DFT results

Zn2PtO4 (space group Cmmm); DFT (PBEsol); compression modulus: 125 GPa
Mg4PdRh (space group Cmmm); PET-OMat-S (machine-learned potential); compression modulus: 61 GPa
Zr2PtIr3Si4 (space group P-4m2); DFT (PBEsol); compression modulus: 221 GPa
Cs2CeI6 (space group P-3m1); SG4; compression modulus: 7 GPa
Ca2TeF2 (space group P-3m1); hybrid DFT (HSE06); compression modulus: 50 GPa
Pb2MgZn3S6 (space group Pm); PET-OMat-S (machine-learned potential); compression modulus: 51 GPa
LaMn2 (space group Fd-3m); vdW-DF (remark: not the ground state); compression modulus: 36 GPa
AgAlO2 (space group R-3m), constrained to the AgGaO2 lattice; DFT (r2SCAN); compression modulus: 117 GPa
RhCo2Ru2Al5 (space group P4/mmm); MACE-MPA-0 (machine-learned potential); compression modulus: 191 GPa
MoPtAl (space group Cmmm); DFT (PBEsol); compression modulus: 212 GPa
MgPd5Zn2 (space group I4/mmm); PET-MAD-S 1.6 (machine-learned potential); compression modulus: 128 GPa
C5H7Br2N5 (space group Pnma); rVV10; compression modulus: 21 GPa
PdFe2Te4 (space group C2/m); PET-OMat-S (machine-learned potential); compression modulus: 52 GPa
Hf3Ta4N7 (space group C2/m); DFT (PBEsol); compression modulus: 305 GPa
NaSb3O4Br2 (space group Amm2); DFT (PBEsol); compression modulus: 52 GPa
Rb2UF6 (space group P-62m); DFT (PBEsol); compression modulus: 47 GPa
CaCePd2As2 (space group P-3m1); PET-OMat-S (machine-learned potential); compression modulus: 78 GPa
ScNbNi4Al2 (space group P-6m2); SevenNet-l3i5 (machine-learned potential); compression modulus: 154 GPa
L12 TaIr3; DFT (PBEsol); compression modulus: 356 GPa
SrCa4Mg (space group P4/mmm); hybrid DFT (HSE06); compression modulus: 17 GPa
Mg3Zn3Se2Te4 (space group P3m1); MACE-MPA-0 (machine-learned potential); compression modulus: 43 GPa
UIr2 (space group Fd-3m); DFT (PBEsol); compression modulus: 258 GPa
ZnRhTe (space group F-43m), constrained to the MnRhTe lattice; SOGGA; compression modulus: 137 GPa
Mo4S7Te (space group P3m1); GFN1-xTB (tight binding) (remark: doubtful: it relaxed to a cell whose proportions differ from the given one's by over 8%); compression modulus: 57 GPa